Computed values

- CrRh2VO6 (R3), start: r²SCAN: spin-polarised G0W0@r2SCAN (with PBEsol+U's spin-orbit coupling added) spin–orbit-corrected G₀W₀(r²SCAN) bandgap 1.22 eV, exchange splitting of the conduction band edge from G0W0 on top of r2SCAN including spin-orbit coupling 0.20 eV, energy of the lowest unoccupied d level above the conduction band minimum (G0W0 on r2SCAN, with SOC) 0.00 eV
- MnAl2O4 spinel (Fd-3m), start: r²SCAN: spin-polarised G0W0@r2SCAN (with PBEsol+U's spin-orbit coupling added) spin–orbit-corrected G₀W₀(r²SCAN) bandgap 5.31 eV, exchange splitting of the conduction band edge from G0W0 on top of r2SCAN including spin-orbit coupling 0.00 eV, energy of the lowest unoccupied d level above the conduction band minimum (G0W0 on r2SCAN, with SOC) 1.62 eV
- MnB2O4 (I-4), start: r²SCAN: spin-polarised G0W0@r2SCAN (with PBE+U's spin-orbit coupling added) spin–orbit-corrected G₀W₀(r²SCAN) bandgap 6.84 eV, exchange splitting of the conduction band edge from G0W0 on top of r2SCAN including spin-orbit coupling 0.00 eV, energy of the lowest unoccupied d level above the conduction band minimum (G0W0 on r2SCAN, with SOC) 0.00 eV
- wurtzite MnO (P63mc), start: r²SCAN: spin-polarised G0W0@r2SCAN (with PBE+U's spin-orbit coupling added) spin–orbit-corrected G₀W₀(r²SCAN) bandgap 1.58 eV, exchange splitting of the conduction band edge from G0W0 on top of r2SCAN including spin-orbit coupling 0.00 eV, energy of the lowest unoccupied d level above the conduction band minimum (G0W0 on r2SCAN, with SOC) 3.06 eV